First-principles data

| crystal | space group | method | real part ε1 of the complex permittivity for 633 nm light | ε″(633 nm) |
|---|---|---|---|---|
| LaPdZn6 | P4/mmm | r²SCAN | -15 | 17 |
| Hf2RhIr | Cmcm | r²SCAN | 2.2 | 21 |
| Ca3Ag4Zn2 | C2/m | r²SCAN | -12 | 12 |
| Sr2MgIn3Ga4 | P-4m2 | r²SCAN | 3.9 | 29 |
| TaBe | Cmcm | r²SCAN | -1.5 | 9.0 |
| Ta2NbRh9 | P4/mmm | r²SCAN | 16 | 47 |
| Pd5BiSb | P4/mmm | r²SCAN | -7.7 | 18 |
| Mg3IrBi | Pmma | r²SCAN | 0.81 | 18 |
| Sr2Au2Ga | C2/m | r²SCAN | -5.7 | 14 |
| MgZr5Ru4 | P4/mmm | r²SCAN | 0.88 | 24 |
| BaYAg10 | Pmmm | r²SCAN | -12 | 7.6 |
| Ca2MgIr3Ga4 | P-4m2 | r²SCAN | -8.7 | 17 |
| Ni3InN | Pm-3m | r²SCAN | 5.2 | 8.9 |
| SrMg4Ir2 | P42/mnm | r²SCAN | -3.6 | 19 |
| Ni2ZnB | C2/m | r²SCAN | -0.16 | 16 |
| Zr2Te2Se | P-3m1 | r2SCAN+rVV10 | 7.4 | 19 |
| Ag5GaAl | Cmcm | r²SCAN | -14 | 18 |
| ThV2Si2C | P4/mmm | r²SCAN | 4.1 | 15 |
| Sr2BiZnO5 | Cmc21 | r²SCAN | 4.6 | 1.5 |
| Sc2MgCBi | P4/mmm | r²SCAN | 9.9 | 13 |
| Ba3Pd2Au2Ge4 | Immm | r²SCAN | -4.6 | 9.9 |
| Fe6IrSi | P4/mmm | r²SCAN | -6.6 | 24 |
| MgAg4Zn2Ga2 | C2/m | r²SCAN | -22 | 25 |
| CaLa2YBi4 | P2/m | r2SCAN+rVV10 | 5.4 | 8.2 |